- Ta5Mo2 [R-3m], (0001) surface, 13.0 Å film: r2SCAN+SOC E_surf 3.50 J/m^2
- Heusler YAg2In, (110)-oriented surface, 4.9 Å film: HSE06 hybrid DFT (remark: doubtful: it includes the strain energy of another functional's geometry) E_surf 0.97 J/m^2
- tetragonal intermetallic EuGa2Al2 [I4/mmm], (100)-oriented surface, 6.3 Å film: GGA-PBEsol E_surf 1.11 J/m^2
- monoclinic intermetallic TaW5 [C2/m], (100)-oriented surface, 19.0 Å film: HSE06 hybrid DFT (remark: doubtful: it includes the strain energy of another functional's geometry) E_surf 4.52 J/m^2